Calculated properties

PET-OMat-S (machine-learned potential) run on tetragonal PtPd₃Co₄ (I4/mmm) finished: mean atomic volume = 13 Å3/atom
WC run on tetragonal Pd₅AgP (P4/mmm) finished: N(E) within ~0.2 eV of EF = 0.458 states/eV per atom
DFT (r2SCAN) run on Cu2ZnSnS4 (Pmn21), at 8 GPa finished: median of the energy distribution of optical transitions = 5.293 eV
DFT (r2SCAN) run on orthorhombic ordered Cu₂Mg₀.₅Hg₀.₅SnSe₂Te₂ (Amm2) finished: E_form = -0.4 eV/atom
DFT (PBEsol) run on tetragonal Ti₅MnRh₄ (P4/mmm) finished: mean atomic volume = 14 Å3/atom
hybrid DFT (HSE06) run on orthorhombic RbAu₂PSe₄ (I222), (001) biaxial strain, ε = +2.25% finished: lattice strain Δd/d0 of the (001) planes = -1.547 %
MS0 run on orthorhombic Zr₃AlN (Cmcm), +3% strain along [001], no Poisson relaxation finished: N(E) within ~0.2 eV of EF = 0.522 states/eV per atom
DFT (r2SCAN) run on cubic YPd₂Bi (Pm-3m) finished: calculated density = 9.982 g/cc, mean nearest-neighbour distance = 2.949 Å, lattice constant a = 6.978 Å